Crystal; Space group; System; Theory; Electron effective mass [m_e]
AlAs5Ga6P2; R3m, No. 160; uniaxial strain ε = +1% along [0001]; DFT-PBEsol; 0.06